First-principles data

r2SCAN+U gives Bi2CuO4 [I4cm] a net moment of 0.00 μB/atom.
r2SCAN meta-GGA gives PdNbTi [P4/nmm] an interband ε2 (3 eV) of 19 and an interband ε2 (5 eV) of 12.
r2SCAN meta-GGA gives thiospinel CoRh2S4 [Fd-3m] a mean Bader charge (Co) of 0.87 e, a mean Bader charge (Rh) of 0.63 e and a mean Bader charge (S) of -0.54 e.
r2SCAN meta-GGA gives Sr4AuZn3 [Pmm2] (remark: metallic, and in good metals electrons carry most of the heat) a bulk over shear modulus of 2.78, a longitudinal sound speed of 2.95 km/s, a transverse sound speed of 1.45 km/s, a mean sound speed of 1.63 km/s, a Debye temperature of 155 K and a minimum lattice thermal conductivity of 0.33 W/(m K).